First-principles data

clean m-HfO2(-111), one impact of a neutral 50 eV Xe atom, incident along the normal, aimed at a point 0.1 Å from the highest Hf atom, on a line that passes 1.69 Å from O at the top and 0.10 Å from Hf 0.9 Å below the top, slab at 0 K by r²SCAN molecular dynamics (remark: one trajectory, not a mean) -> Xe projectile depth at deepest penetration (from the topmost host atom, positive downward) -0.56 Å, closest-approach distance r_min of the projectile to any hafnium atom 1.69 Å, closest-approach distance r_min of the projectile to any oxygen atom 2.14 Å, maximum recoil energy of any O target atom 8.55 eV, maximum recoil energy of any Hf target atom 35.48 eV